First-principles data

## SiO2/Si(111) (model 2), Si atom (bonded to 4 O at 1.60 to 1.64 Å; 5.6 Å into the amorphous SiO2 from the interface) in a stack
PBEsol ΔSCF on HSE06 geometries results
remark: atoms' shifts narrowly missed their lab check; one small model of the interface; the frozen core made Si's shifts 12% too large in test molecules; includes this model's interface dipole
Si 2p chemical shift from the average binding energy in the bulk-like region of the elemental Si: 3.77 eV
initial-state shift ΔE_B of the Si 2p level relative to its mean in the interior of the silicon: 1.43 eV
final-state contribution to the Si 2p core-level shift relative to the mean line inside the silicon: 2.34 eV